First-principles data

[r2SCAN+rVV10] amorphous SiO2 with 1.4 free OH per nm², etch step (*O)3Si(OH) + HF(g) → (*O)3SiF + H2O(g) (HF replacing OH), at the Si that starts bonded to O at 1.62, O at 1.63, O at 1.65 and O at 1.66 Å, whose 1.62 Å bond breaks, 1.45 nm² cell (remark: one patch of a glass that a learned potential made; one site of one small amorphous model; the surface is metastable, as it has a lower form): d(Si–F) of the new bond in the product = 1.58 Å
[r2SCAN+rVV10] H-terminated Si(110) (one H per surface Si atom), etch step (*Si)(*SiH)SiF2 + HF(g) → (*Si)SiF3 + *SiH2 (HF breaking the Si-Si chain bond; once the site has reacted with 1 HF), 1.25 nm² surface cell: d(Si–F) of the new bond in the product = 1.62 Å, d(Si–H) of the new bond in the product = 1.50 Å